Calculated properties

gas-phase EI fragmentation pathway YI2 + e⁻ → YI + I⁺ + 2e⁻ / r2SCAN-D4//ωB97X-D3(BJ) (remark: not checked against measurements; includes a large, rough spin-orbit shift) / thermochemical threshold energy at 0 K 14.39 eV
quartz (SiO2) in P3221, point defect Sb_Si / HSE06 (remark: this method missed its lab check) / highest stable charge 1 e / lowest stable charge -1 e